Calculated properties

adsorbed Al(N(CH$_{3}$)$_{2}$)F$_{2}$ on the mixed Al–Co-terminated (110) facet of CoAl by optB88-vdW//rev-vdW-DF2 (remark: the same calculation in rev-vdW-DF2 missed its lab check) → adsorption energy (negative values indicate binding) -2.31 eV, formation energy referenced to solid Al and gas-phase CH$_{4}$, NH$_{3}$, HF and H$_{2}$ -3.64 eV
Ca$_{3}$Ag$_{8}$ (Im-3m), crystal structure from r2SCAN by r²SCAN + SOC + Boltzmann transport with a constant mean free path (remark: the same calculation in r2SCAN missed its lab check) → low-field Hall coefficient R$_{0}$ at T = 295 K -3.94 ×10⁻¹⁰ m³/C
reaction NiCl(OH)(g) → NiCl(g) + OH(g) by ωB97M-V//ωB97X-D3(BJ) (remark: not checked against measurements; an electronic state is unsure) → BDE at 0 K 3.64 eV
W_Ga + H near the interface of amorphous Al$_{2}$O$_{3}$ on amorphous InGa$_{3}$Zn$_{2}$O$_{8}$, at a depth of 0.6 Å in amorphous InGa$_{3}$Zn$_{2}$O$_{8}$ from interface 1 by HISS (remark: one site in one model; one charge is only metastable; the passivant doesn't stay bonded at the defect; includes a wider rearrangement of the stack; an unsure charge correction; the same calculation in HSE06 missed its lab check) → (+4/+3) charge transition level above the VBM of amorphous InGa$_{3}$Zn$_{2}$O$_{8}$ 6.01 eV
wurtzite AlN alloyed with Ca and Zr at 16.7% and 16.7% of the cation sites, respectively, fully relaxed, single Al$_{32}$Ca$_{8}$Zr$_{8}$N$_{48}$ SQS by DFT (LDA) (remark: not checked against measurements) → unit-cell edge length a 3.285 angstrom, cell parameter c 5.086 angstrom
orthorhombic Pbca (antipolar) HfO$_{2}$ doped with Mo at a 6.25% cation-site fraction, charge balanced by cation vacancies at a 3.12% cation-site fraction, fully relaxed, single Hf$_{29}$Mo$_{2}$O$_{64}$ SQS by r²SCAN+rVV10 → mean Bader net atomic charge on molybdenum 2.83 e, mean Bader net atomic charge on hafnium 2.73 e, mean Bader net atomic charge on oxygen -1.32 e
perovskite modification of BaSnO$_{3}$, (110) film at 0% biaxial strain, space group Pm-3m by r²SCAN+rVV10 (remark: not checked against measurements) → avg. bond distance for Ba 2.914 angstrom, shortest Ba–X bond (X = any bonded atom) 2.914 angstrom, Ba effective coordination number 12.0, maximum Ba displacement from the ideal position 0.00 angstrom, avg. bond distance for Sn 2.060 angstrom, shortest Sn–X bond (X = any bonded atom) 2.060 angstrom
gaseous ReO3⁺, singlet, cation of: rhenium trioxide by ωB97X-D3(BJ) → zero-point vibrational energy 0.271 eV